When orthorhombic Nb₇Si₈PO₃₂ [Fmm2, no. 42] is calculated with r2SCAN (remark: the magnetic order is undecided), the magnetic moment is 0.04 μB per atom.